First-principles data

- clean tungsten (110) surface, reaction HfCp(NMe2)3 → C11H22HfN3* + H* (by C-H scission; HfCp(NMe2)3 = (cyclopentadienyl)tris(dimethylamido)hafnium) at a full inhibitor layer of aniline (bound by aniline → C6H6N* + ½ H2; 2.0 per nm²), less one molecule per cell,, in-plane cell area 1.48 nm², pressure of the gas 10 Pa: transition-state theory on optB88-vdW//r2SCAN+rVV10 (remark: not checked against measurements; an unconfirmed saddle; with estimated vibrations) Arrhenius activation energy of the reaction from the adsorbed state (250 °C) 0.71 eV, log10 of the rate constant of the reaction from the adsorbed state in s⁻¹ (250 °C) 6.3, log10 of the reverse rate constant in s⁻¹ (250 °C) -6.8, log10 of the reaction probability per collision (250 °C) 0.0
- tetragonal Nb<sub>4</sub>NiSi (P4/mcc), r2SCAN-optimized geometry: r²SCAN mean Fermi velocity 2.42 ×10⁵ m/s
- H-covered Si0.25Ge0.75(001)-2×1, reaction H* + H* → H2(g) (recombinative desorption) at the two atoms of one dimer (Si-H and Si-H), 2.51 nm² cell: rev-vdW-DF2//r2SCAN+rVV10 (remark: not checked against measurements; one random arrangement of the alloy) reaction energy (to the separated products) 1.84 eV, reaction energy (to the adsorbed products, before desorption) 1.79 eV, desorption energy of the gaseous product 0.05 eV
- polar orthorhombic (Pca21) HfO2, (101) film at -1% biaxial strain, uniform polarization reversal with oxygen crossing the cation planes, through Pbcm: HSE06 on r2SCAN+rVV10 geometries computed band gap (at the transition state) 5.93 eV
- SiOCH, modeled as methylated amorphous SiO<sub>2</sub> with 2.8 Si-CH<sub>3</sub> and 1.4 OH per nm², pivalic acid adsorbed, 1.45 nm² supercell: transition-state theory on HSE06-D3(BJ)//r2SCAN+rVV10 (remark: not checked against measurements; one patch of a glass that a learned potential made; the slab may have a lower form) Arrhenius activation energy of molecular desorption (250 °C) 0.81 eV, log10 of the rate constant of molecular desorption in s⁻¹ (150 °C) 7.9, log10 of the rate constant of molecular desorption in s⁻¹ (250 °C) 9.8, log10 of the rate constant of molecular desorption in s⁻¹ (350 °C) 11.0, log10 of the rate constant of molecular desorption in s⁻¹ (450 °C) 11.9
- single sulfur atom substituted into the platinum lattice 4.6 Å beneath the (111) face: rev-vdW-DF2 height of S above the clean surface's top atoms -3.85 Å, displacement of S from the lattice site 0.72 Å, distance from S to the nearest Pt 2.30 Å, Bader charge of S 0.06 e, largest displacement of a host atom 0.08 Å
- rhombohedral ZrCo<sub>3</sub>B<sub>2</sub> (R-3m), r2SCAN-optimized geometry: LAK + Boltzmann transport with a constant mean free path (remark: the same calculation in r2SCAN missed its lab check; so anisotropic that a polycrystal's value can lie far from the mean) apparent carrier density from the size of the mean Hall coefficient at 295 K 4.41 ×10²² cm⁻³, Hall mobility at 295 K per nm of mean free path 0.815 cm²/(V s)
- amorphous InGaZnO<sub>4</sub>, Ga atom (bonded to 5 O; 3.48 Å from the defect) at an O vacancy holding two H (charge 0; as two H on metals; the missing O was bonded to 1 Ga and 2 Zn; nearest metals Zn at 1.5 Å, Zn at 2.7 Å, Zn at 2.8 Å, Zn at 3.5 Å and Ga at 3.5 Å): r²SCAN (remark: not checked against measurements; a learned potential made the glass; the structure isn't a minimum in HSE06; includes a lasting rearrangement of the glass; with the core hole its sign may differ) initial-state Ga 1s binding-energy shift (relative to its element's mean in the defect-free film) -0.47 eV, initial-state Ga 1s binding-energy shift (relative to the same atom without the defect) 0.21 eV
- Σ41 (443)[1-10] symmetric tilt grain boundary in fcc Ir: PBEsol + Landauer transport (remark: the same calculation in r2SCAN missed its lab check; a lower structure may exist) specific resistance 0.505 fΩ m², mean electron reflection probability 49.3 %, Landauer conductance per area 0.9770 ×10¹⁵ S/m²
- initially bare TiN(100), after adsorbing 2.8 Cl per nm², removal of one surface atom as TiCl(g), 0.71 nm² cell: r2SCAN+rVV10 (remark: not checked against measurements; an upper bound) removal energy (at the easiest site found, with any ligands taken from the surface) 7.67 eV
- peroxide-type STH defect (q = +2) in a-InGaZnO (In/Ga/Zn = 3/1/1), Fermi level at the conduction band minimum, against the perfect film: HISS (remark: a learned potential made the glass; not checked against measurements, and a related check on crystals missed) standard deviation over sites at the top of the valence band of the formation energy (charge +2) 0.37 eV
- tetragonal barium titanate, As at the O position (AsO), 1b site, CN = 2 (Ti), d<sub>avg</sub> = 2.05 Å: r²SCAN (remark: the perfect host is probably unstable at 0 K; this charge state isn't settled) Bader charge of the As atom (defect charge +1) -0.33 e